Al in place of Hf at the 180° domain wall on (010) in polar orthorhombic (Pca21) Hf0.5Zr0.5O2, with the tetragonal pattern kept and the polar layers in register, cations ordered in planes that alternate along c, charge -1, defect at (0, 0, 0) of the non-polar parent's cell, one defect per 53 Å² of wall, wall moving with oxygen staying in its cation tetrahedron by PBEsol on r2SCAN+rVV10 geometries (remark: not checked against measurements; the wall slides freely from some places; uncorrected for its images' field, which can attract the wall) => largest overall uphill energy for the domain wall to get past the defect, easier of the two directions 0.458 eV, Ea for domain-wall motion past the defect (overall, hard direction) 0.458 eV
V_O–La_Hf defect associate at the (011) wall between head-to-tail 90° domains in polar Pca2₁ Hf₀.₅Zr₀.₅O₂, a twin that exchanges b and c, by the operation (a,c,b), cations ordered in planes that alternate along a, charge +1, defect at (0, 0, 0) and (0.25, -0.25, -0.25) of the non-polar parent's cell, 3-fold O site, one defect per 75 Å² of wall, wall moving with oxygen staying in its cation tetrahedron by r2SCAN on r2SCAN+rVV10 geometries (remark: not checked against measurements; the periodic cell distorts the wall's potential step; the wall slides freely from some places; only estimated from the clean wall's barrier; uncorrected for its images' field, which can attract the wall) => largest overall uphill energy for the domain wall to get past the defect, easier of the two directions 0.623 eV, Ea for domain-wall motion past the defect (overall, hard direction) 0.624 eV
Al substituting for Zr paired with an O vacancy at the 180° domain wall on (100) in polar orthorhombic (Pca2₁) ZrO₂, with the tetragonal pattern kept and the polar layers in register, charge +1, defect at (0, 0, 0) and (0.25, -0.25, 0.25) of the non-polar parent's cell, 3-fold O site, one defect per 51 Å² of wall, wall moving with oxygen staying in its cation tetrahedron by PBEsol on r2SCAN+rVV10 geometries (remark: not checked against measurements; the defect partly reverses its neighbours; the wall slides freely from some places; the fixed cell favours places midway through a step; depends on the cell's width; only estimated from the clean wall's barrier; uncorrected for its images' field, which can attract the wall) => largest overall uphill energy for the domain wall to get past the defect, easier of the two directions 0.383 eV, Ea for domain-wall motion past the defect (overall, hard direction) 0.611 eV
vacancy of Pb at the head-to-tail 90° domain wall on (101) in tetragonal PbTiO3, charge -2, defect at (0, 0, 0) of the non-polar parent's cell, one defect per 89 Å² of wall by r2SCAN+rVV10 (remark: not checked against measurements; the periodic cell distorts the wall's potential step; uncorrected for its images' field, which can attract the wall; a lower bound) => largest overall uphill energy for the domain wall to get past the defect, easier of the two directions 0.154 eV, Ea for domain-wall motion past the defect (overall, hard direction) 0.246 eV